Computed values

* Sr3SiAs4 in Pnma: r²SCAN + spin-orbit coupling r2SCAN band gap with spin-orbit coupling 1.42 eV
* sodium indium double tungstate in P2/c: r²SCAN + spin-orbit coupling r2SCAN band gap with spin-orbit coupling 3.69 eV
* LiAlF4 in C2/c: r²SCAN + spin-orbit coupling r2SCAN band gap with spin-orbit coupling 8.52 eV
* boron subphosphide in R-3m: r²SCAN + spin-orbit coupling r2SCAN band gap with spin-orbit coupling 2.67 eV; vs experiment: band gap = 3.3 eV (boron carbide type, 300 K, indirect, E perpendicular to c, optical absorption)